DFT results

* additional ruthenium atom in the amorphous GeSe matrix, total cell charge +4, mean over cells of the lowest-energy site: r²SCAN (remark: this method missed its lab check; a learned potential made the glass; charge or spin leaves the guest in some cells) distance from Ru to its nearest atom 2.37 Å
* Nb (Im-3m), Ru on Nb's site at the 1/2⟨111⟩ screw dislocation, Burgers vector 1/2⟨111⟩, line along ⟨111⟩, one defect per 8.5 Å of line: PBEsol distance from Ru to its nearest atom (in the bulk) 2.78 Å, Löwdin charge of Ru (in the bulk) 0.14 e
* an extra Ru atom in amorphous WO3, charge +3, mean over cells' lowest sites: r²SCAN (remark: this method missed its lab check; a learned potential made the glass) distance from Ru to its nearest atom 1.85 Å